Simulation summary

With DFT-PBEsol, we obtain for a germanium dopant on a gallium site in zinc-blende gallium(III) antimonide (#216) (dopant: Ge, 12.5%) an a of 6.148 angstrom, a ⟨d$_{NN}$⟩ (dopant site, 4-fold coordination) of 2.713 angstrom and a lattice volume change on a per-atom basis of 1.693 %.
Calculations on Ge7C (P3m1) with DFT-r2SCAN yield an a of 3.826 angstrom and a cell length c of 12.69 angstrom.
Calculations on a carbon dopant on a nitrogen site (site 1 of 4) in Ge$_{2}$SiN$_{4}$ (#11) (on 1 of 16 sublattice sites) with DFT-PBE yield an a of 8.001 angstrom, a lattice parameter b of 3.039 angstrom, a cell length c of 8.025 angstrom, a ⟨d$_{NN}$⟩ (dopant site, 3-fold coordination) of 1.879 angstrom and a lattice volume change on a per-atom basis of 1.304 %.
With DFT-PBEsol, we obtain for Hg$_{6}$SeTe$_{5}$ (#156) an a of 4.573 angstrom and a cell length c of 22.38 angstrom.
Calculations on a phosphorus dopant on an oxygen site (site 5 of 5) in NbTaO$_{5}$ (#6) (on 1 of 20 sublattice sites) with DFT-PBE yield an a of 3.862 angstrom, a lattice parameter b of 3.835 angstrom, a cell length c of 6.936 angstrom, a ⟨d$_{NN}$⟩ (dopant site, 2-fold coordination) of 2.561 angstrom and a lattice volume change on a per-atom basis of 1.987 %.
Calculations on substitutional gallium (site 2 of 2) in 4H-germanium (3.12% Ga doping, -3% biaxial strain in the (0001) plane) with DFT-PBE yield an a of 3.951 angstrom, a cell length c of 13.51 angstrom, a ⟨d$_{NN}$⟩ (dopant site, 4-fold coordination) of 2.435 angstrom and a lattice volume change on a per-atom basis of 0.150 %.
Calculations on a slab model of the (110) surface of TiCo (slab thickness of about 8 Å) with DFT-PBEsol yield an a of 2.931 angstrom, a lattice parameter b of 4.145 angstrom, an average nearest-neighbor distance of 2.448 angstrom and an out-of-plane distance between the outermost atoms of 6.352 angstrom.
With DFT-PBE, we obtain for a zinc dopant on a platinum site in L12 Ni$_{3}$Pt (on 1 of 8 sublattice sites) an a of 3.644 angstrom, a ⟨d$_{NN}$⟩ (dopant site, 12-fold coordination) of 2.562 angstrom and a lattice volume change on a per-atom basis of -0.716 %.